First-principles data

According to r²SCAN, a (010) slab of SnPb3Se2Te2 (space group Cm) (t_film = 4.4 Å) has an ionization potential of 4.8 eV. At the r²SCAN level, a (11-20) surface slab of BiZnFr (~9 Å thick, outermost Bi replaced by P) shows an ionization potential of 3.2 eV. At the PBEsol+SOC level, an arsenic dopant on a selenium site (As_Se) in a sheet of Th2S2SeH2 (sublattice concentration 1/4) shows an ionization potential of 6.7 eV. According to HSE, a (110) slab of In2GeTe (space group I-42d) (t_film = 6.8 Å) has an ionization potential of 5.0 eV.